Compound & Space group & System & Method & Remark & Result \\
\hline
In$_{3}$Ga$_{2}$N$_{4}$As & R3m, #160 & [0001] axis strained uniaxially by +1.5% & r2SCAN+SOC & - & mean atomic volume 16 Å3/atom \\
SrLaCo$_{2}$N$_{2}$ & P$\bar{4}$m2, #115 & - & TPSS & doubtful: it includes the strain energy of another functional's geometry & formation enthalpy -0.6 eV per atom \\
MoCu & P4/mmm, #123 & - & DFT-PBEsol & - & Debye temperature from elastic constants 354.6 K \\
CH5NO2 & Pc & at 4 GPa & PET-MAD-S 1.6+D3(BJ) (machine-learned potential) & - & min. optical phonon freq. at Γ (imag. as negative) 63.69 cm⁻¹ \\
BiSb$_{3}$O$_{8}$ & C2, #5 & - & B3LYP & - & calculated bandgap energy 4.2 eV \\
La$_{2}$PdIrGa$_{4}$ & Amm2, #38 & - & DFT-HSE06 & - & Debye temperature from elastic constants 234.3 K \\
YRhCoP$_{2}$ & I$\bar{4}$m2, #119 & - & DFT-r2SCAN & not the ground state & min. optical phonon freq. at Γ (imag. as negative) 122.4 cm⁻¹ \\
Ge3Si3C2 & Pmm2 & at 6 GPa & DFT (LDA) & - & calculated bandgap energy 0.0 eV \\
As$_{3}$Se$_{2}$ & R$\bar{3}$m, #166 & - & DFT-PBEsol & - & min. optical phonon freq. at Γ (imag. as negative) 48.54 cm⁻¹ \\
A15 Mo$_{3}$Ge & - & - & rMS-RPBEl & - & D(E) averaged from about 0.4 eV below to about 0.4 eV above E$_{F}$ 0.497 states/eV per atom \\
ZrAuAl & P6$_{3}$/mmc, #194 & [11$\bar{2}$0] axis strained uniaxially by +1.5% & DFT (LDA) & - & D(E) averaged from about 0.2 eV below to about 0.2 eV above E$_{F}$ 0.876 states/eV per atom \\
NbReSe2Te2 & P3m1 & - & DFT-HSE06 & - & magnetic moment 0.3 μ_B/atom \\